At the HISS level, Nb substituting for Mo in Mo3Al2C [P4132] (1 in 12) (remark: doubtful: the cells may differ in a second way, such as a distortion that only some of them made, so their differences needn't come from the stated change) shows a DOS within ~0.4 eV of EF of 0.395 states/eV per atom. At the DFT (LDA) level, a neutral O interstitial in MgZr3N [Pmmm] (30-atom cell) shows a DOS within ~0.4 eV of EF of 0.641 states/eV per atom. At the DFT-PBEsol level, a neutral Fe vacancy in UFe3B2 [P6/mmm] (36-atom cell) shows a DOS within ~0.4 eV of EF of 0.868 states/eV per atom. According to DFT-r2SCAN, an Ag substitutional on Au (Ag_Au) in CaMg2Au2 [P2/m, No. 10] (1 out of 12) has a DOS within ~0.4 eV of EF of 0.435 states/eV per atom. At the DFT-PBEsol level, a Sb substitutional on Si (Sb_Si) (8-fold site) in CaNi4Si6 [I-42m, No. 121] (1 out of 18) shows a DOS within ~0.4 eV of EF of 0.375 states/eV per atom. According to PBEsol+D3(BJ), Ga6AlSn [P4/mmm, No. 123] (remark: doubtful) has a DOS within ~0.4 eV of EF of 0.476 states/eV per atom. At the DFT-r2SCAN level, SrAg2Al3 [P6/mmm] shows a DOS within ~0.4 eV of EF of 0.262 states/eV per atom. At the DFT-r2SCAN level, a neutral Pt antisite on the Ga site (Pt_Ga) (8-fold site) in Sr2MgPt4Ga3 [P-4m2, No. 115] (40-site supercell) shows a DOS within ~0.4 eV of EF of 0.423 states/eV per atom. At the DFT-PBEsol level, Co substituting for Ni in Pu2Ni2Sn [P4/mbm] (12.5% Co) (remark: not the ground state; doubtful) shows a DOS within ~0.4 eV of EF of 2.628 states/eV per atom, a near-EF spin polarization of 78.70 % and a highest spin moment of any atom of 4.606 Bohr magnetons. According to r2SCAN+SOC, a neutral Se-on-Rh antisite in LaRh6Se8 [R-3] (30-atom cell) has a DOS within ~0.4 eV of EF of 0.411 states/eV per atom. According to DFT-PBEsol, Pd3PtZnCd [I4/mmm, No. 139] has a DOS within ~0.4 eV of EF of 0.734 states/eV per atom, a G_VRH of 57.88 GPa, a Young's modulus (Voigt–Reuss–Hill average) of 156.7 GPa, a Hill-averaged Poisson ratio of 0.353, a longitudinal sound velocity vl (polycrystalline) of 4.468 km s⁻¹ and a vt (polycrystal) of 2.127 km s⁻¹. At the DFT-r2SCAN level, an In substitutional on Zn (In_Zn) in FeIr2Zn [P4/mmm, No. 123] (1 out of 8) shows a DOS within ~0.4 eV of EF of 0.665 states/eV per atom, a near-EF spin polarization of -0.82 %, a net spin magnetization integrated over the cell of 0.143 Bohr magnetons and a highest spin moment of any atom of 2.973 Bohr magnetons. According to MS-PBEl, a neutral Pt interstitial in Pt2BiSb [P-6m2] (32-atom cell) has a DOS within ~0.4 eV of EF of 0.494 states/eV per atom. According to DFT-HSE06, a B substitutional on C (B_C) (6-fold site) in Al8C3N4 [R-3m, No. 166] (1 out of 9) has a DOS within ~0.4 eV of EF of 0.058 states/eV per atom. According to HISS, a neutral P antisite on the Ni site (P_Ni) in UNi2P2 [I4/mmm, No. 139] (25-site supercell) has a DOS within ~0.4 eV of EF of 0.357 states/eV per atom, a near-EF spin polarization of -5.50 %, a net spin magnetization integrated over the cell of 12.11 Bohr magnetons and a highest spin moment of any atom of 1.967 Bohr magnetons. According to DFT-HSE06, a neutral vacancy on the Ta sublattice (V_Ta) in TaPd5Zn4 [P4/mmm, No. 123] (40-site supercell) has a DOS within ~0.4 eV of EF of 0.268 states/eV per atom. At the DFT-PBEsol level, a neutral Al vacancy (site 1 of 3) in Sr2Pt3NiAl4 [P-4m2] (30-atom cell) shows a DOS within ~0.4 eV of EF of 0.509 states/eV per atom. At the r2SCAN-L level, La substituting for Ba in BaGa4 [I4/mmm] (1 in 5) shows a DOS within ~0.4 eV of EF of 0.260 states/eV per atom. At the r2SCAN+D3(BJ) level, a W substitutional on Ta (W_Ta) in TaRu3B [Pm-3m, No. 221] (1 out of 8) shows a DOS within ~0.4 eV of EF of 0.292 states/eV per atom. According to DFT-PBEsol, a Nb substitutional on Ta (Nb_Ta) in TaWN [P4/nmm, No. 129] (1 out of 8) has a DOS within ~0.4 eV of EF of 0.273 states/eV per atom. According to r2SCAN+D3(BJ), a Na substitutional on In (Na_In) in Ti2InN MAX phase (1 out of 8) has a DOS within ~0.4 eV of EF of 0.515 states/eV per atom. According to SOGGA, a neutral vacancy on the In sublattice (V_In) (next to 2 N) in In4NAs3 [Amm2, No. 38] (32-site supercell) has a DOS within ~0.4 eV of EF of 0.360 states/eV per atom. According to r2SCAN+SOC, Ge substituting for C in LaPt2B2C [I4/mmm] (1 in 5) has a DOS within ~0.4 eV of EF of 0.353 states/eV per atom. At the DFT-r2SCAN level, a Ga substitutional on Cd (Ga_Cd) (next to 1 Se and 5 Te) in Cd2SeTe [P4/nmm, No. 129] (25% Ga-doped) shows a DOS within ~0.4 eV of EF of 0.141 states/eV per atom.